DFT results

formula, symmetry, case, theory, remark, result
Y2PdAg, P4/mmm, -, HSE, -, average DOS within approximately ±0.2 eV of the Fermi level 0.640 states/eV per atom; mean carrier speed at the Fermi energy 5.937 10⁵ m/s
BaPtZn3, "I4mm, #107", -, r²SCAN, -, average DOS within approximately ±0.2 eV of the Fermi level 0.474 states/eV per atom
La2Rh, -, "(11-20) slab, ~8 Å thick, outermost La replaced by Ce", optPBE-vdW, -, average DOS within approximately ±0.2 eV of the Fermi level 2.808 states/eV per atom; near-EF spin polarization 56.78 %; max. atomic spin moment ms 0.954 μB
4H hexagonal silver(11-20) surface, -, film thickness 8.6 Å, r²SCAN, doubtful, average DOS within approximately ±0.2 eV of the Fermi level 0.137 states/eV per atom
MgAg8In2(100) surface, "C2/m, #12", film thickness 7.2 Å, LDA, doubtful, average DOS within approximately ±0.2 eV of the Fermi level 0.316 states/eV per atom
Pd5Au4Ag2(010) surface, "P-1, #2", film thickness 9.6 Å, HSE, -, average DOS within approximately ±0.2 eV of the Fermi level 0.275 states/eV per atom
TiV5(100) surface, "Cmmm, #65", film thickness 6.4 Å, r2SCAN+D3(BJ), -, average DOS within approximately ±0.2 eV of the Fermi level 1.585 states/eV per atom
titanium ditelluride, "P6_3mc, #186", -, vdW-DF-cx, -, average DOS within approximately ±0.2 eV of the Fermi level 0.519 states/eV per atom
MnCo2, Cmcm, "(010) surface, 19.0 Å film", GGA-PBEsol, -, average DOS within approximately ±0.2 eV of the Fermi level 1.266 states/eV per atom; near-EF spin polarization -10.81 %; max. atomic spin moment ms 1.209 μB
CoAu2Zn5(100) surface, "I4/mmm, #139", film thickness 5.9 Å, HSE, -, average DOS within approximately ±0.2 eV of the Fermi level 0.274 states/eV per atom
Ru4CoAl5(110) surface, "P4/mmm, #123", film thickness 4.2 Å, r2SCAN+rVV10, -, average DOS within approximately ±0.2 eV of the Fermi level 0.702 states/eV per atom; near-EF spin polarization -18.83 %; max. atomic spin moment ms 1.809 μB
Zr2TaGe2, P4/mbm, "(101) surface, 9.9 Å film", GGA-PBEsol, -, average DOS within approximately ±0.2 eV of the Fermi level 0.655 states/eV per atom
La2AlSi(010) surface, "P2_1/m, #11", film thickness 12.2 Å, GGA-PBEsol, -, average DOS within approximately ±0.2 eV of the Fermi level 0.727 states/eV per atom
V3Ru2Fe2, -, "(0001) slab, ca. 12 Å thick, in the ordered crystal's own setting", GGA-PBEsol, doubtful, average DOS within approximately ±0.2 eV of the Fermi level 1.064 states/eV per atom; near-EF spin polarization -18.11 %; max. atomic spin moment ms 1.954 μB
Ga3NAsSb, "Cm, #8", -, r²SCAN, -, average DOS within approximately ±0.2 eV of the Fermi level 0.099 states/eV per atom
HfAgGe2(101) surface, "P4/nmm, #129", film thickness 7.1 Å, GGA-PBEsol, -, average DOS within approximately ±0.2 eV of the Fermi level 0.548 states/eV per atom
AuCu2InSn4(10-10) surface, "P-3m1, #164", film thickness 11.3 Å, HSE, -, average DOS within approximately ±0.2 eV of the Fermi level 0.291 states/eV per atom
Sc3Au2Cu(101) surface, "P4/mmm, #123", film thickness 12.6 Å, HSE, -, average DOS within approximately ±0.2 eV of the Fermi level 0.429 states/eV per atom
Y2CoSi2, "C2/m, #12", -, r²SCAN, -, average DOS within approximately ±0.2 eV of the Fermi level 0.544 states/eV per atom; near-EF spin polarization 31.53 %; max. atomic spin moment ms 0.950 μB
Hf3Zn2In, -, "(101) slab, t_film ≈ 12 Å, surface ∥ parent {301}_tet, Cu replacing the outermost Zn", HSE, -, average DOS within approximately ±0.2 eV of the Fermi level 0.737 states/eV per atom
Ta2BSe2, "R-3m, #166", "two-dimensional crystal, thickness 1 layer", HISS, -, average DOS within approximately ±0.2 eV of the Fermi level 0.235 states/eV per atom
HfGe2BiO8(100) surface, "I-4m2, #119", film thickness 3.4 Å, LDA, -, average DOS within approximately ±0.2 eV of the Fermi level 0.232 states/eV per atom
RuRhCoAl3, "P3m1, #156", -, r²SCAN, -, average DOS within approximately ±0.2 eV of the Fermi level 0.218 states/eV per atom
Ni4CuSe8(001) surface, "F-43m, #216", film thickness 9.9 Å, LDA, -, average DOS within approximately ±0.2 eV of the Fermi level 0.570 states/eV per atom
Ta3Nb4Rh(110) surface, "P4/mmm, #123", film thickness 11.5 Å, HISS, -, average DOS within approximately ±0.2 eV of the Fermi level 0.864 states/eV per atom
CoNi2Sn4, C2/m, -, GGA-PBEsol, -, average DOS within approximately ±0.2 eV of the Fermi level 0.549 states/eV per atom
Y2Pd2In, -, "(100) slab, ~8 Å thick, outermost Pd replaced by Ge", GGA-PBEsol, -, average DOS within approximately ±0.2 eV of the Fermi level 0.601 states/eV per atom
RuPdGa2(110) surface, "P4/mmm, #123", film thickness 8.6 Å, LDA, -, average DOS within approximately ±0.2 eV of the Fermi level 0.473 states/eV per atom
Ta5Pd(101) surface, "P4/mmm, #123", film thickness 12.4 Å, TM, -, average DOS within approximately ±0.2 eV of the Fermi level 0.910 states/eV per atom
TaMoS3Se, "Cm, #8", "two-dimensional crystal, number of layers: 3", r2SCAN+D3(BJ), -, average DOS within approximately ±0.2 eV of the Fermi level 0.476 states/eV per atom
Mn4FeNi5(110) surface, "C2/m, #12", film thickness 7.7 Å, LDA, -, average DOS within approximately ±0.2 eV of the Fermi level 0.803 states/eV per atom; near-EF spin polarization -37.09 %; max. atomic spin moment ms 3.972 μB
V5Cr4Zn(101) surface, "P4/mmm, #123", film thickness 8.6 Å, LDA, -, average DOS within approximately ±0.2 eV of the Fermi level 1.160 states/eV per atom